DFT-r2SCAN predicts that Sr₂Pd₃AgGa₄ (P4̄m2, No. 115) has an absorption cross section per unit volume of a small sphere in water from 400 to 700 nm of 35 μm²/μm³ and an absorption cross section per unit volume of a small sphere in water from 700 to 1350 nm of 3.7 μm²/μm³.